DFT results

AM05 gives CdPbGeO4 (Pmc21) (+1.6% biaxial strain in the (100) plane) a DOS near E_F (about ±0.4 eV) of 0.129 states/eV per atom.

PBEsol+SOC gives LiGaSbH (P3m1) a calculated smallest valence-to-conduction band gap at the same k-point of 1.044 eV.